## Ag3InBr8 (silver indium bromide) in C2/m
r2SCAN+rVV10 results
net magnetic moment of the monolayer: 2 μB per formula unit
monolayer thickness between outermost atomic centers: 3.22 angstrom
single-layer strain on separation from the parent crystal: -0.2 %
center-to-center distance between adjacent layers in the bulk: 6.09 angstrom
shortest interlayer contact: 3.60 angstrom

## SnIrS4 (tin iridium sulfide) in C2/m
r2SCAN+rVV10 results
net magnetic moment of the monolayer: 0.79 μB per formula unit
monolayer thickness between outermost atomic centers: 2.77 angstrom
center-to-center distance between adjacent layers in the bulk: 5.41 angstrom
shortest interlayer contact: 3.44 angstrom

## EuYbH2I2 in P4mm
r2SCAN+rVV10 results
net magnetic moment of the monolayer: 7 μB per formula unit
monolayer thickness between outermost atomic centers: 5.68 angstrom
single-layer strain on separation from the parent crystal: -0.5 %
center-to-center distance between adjacent layers in the bulk: 8.68 angstrom
shortest interlayer contact: 4.21 angstrom

## CrTeSe in C2/m
r2SCAN+rVV10 results
net magnetic moment of the monolayer: 2.46 μB per formula unit
monolayer thickness between outermost atomic centers: 3.53 angstrom
center-to-center distance between adjacent layers in the bulk: 6.33 angstrom
shortest interlayer contact: 3.66 angstrom